Calculated properties

rVV10 run on tetragonal ZnNiRhHf in I-4m2, Zr replacing Hf, on 1 of 8 sublattice sites (remark: doubtful: it includes the strain energy of another functional's geometry) finished: substitution energy E_sub = 0.1 eV
PBEsol run on trirutile zinc tantalate, C replacing O (site 1 of 2), on 1 of 24 sublattice sites (remark: doubtful: two programs disagree under PBEsol) finished: highest spin magnetic moment among all atomic sites = 0.938 μ_B
r2SCAN run on orthorhombic PtCuNb16 in Cmmm finished: cell volume per atom = 17 Å3/atom
HSE06 run on monoclinic Sn2Cd2Pb4AsTe7 in Cm, dopants far apart finished: computed energy separation between the highest filled and lowest empty states = 0.000 eV
r2SCAN run on trigonal FeAcNaH6 in P3m1, neutral native H interstitial, 27 atoms per supercell, pure elements as reference finished: formation energy = 1.0 eV
PBEsol run on rhombohedral VTi3Te6 in R-3, neutral missing Ti atom (6-fold site), 30 atoms per supercell, pure elements as reference finished: formation energy = 2.1 eV
PBEsol run on tetragonal Al3Cu4W in P4/mmm, (110) slab, film thickness 7.8 Å finished: work function = 4.5 eV
HSE06 run on tetragonal ZrMn2Ge2 in I4/mmm, (100) slab, film thickness 7.5 Å finished: computed bandgap energy = 0.0 eV